DFT results

1. Ni$_{3}$Ag$_{6}$InSb (Cm): DFT (PBEsol) (remark: doubtful: the cell and its end members may not have kept one structure) mixing energy relative to Ni$_{3}$Ag$_{6}$In$_{2}$ and Ni$_{3}$Ag$_{6}$Sb$_{2}$ in the C2/m structure -1.207 meV atom⁻¹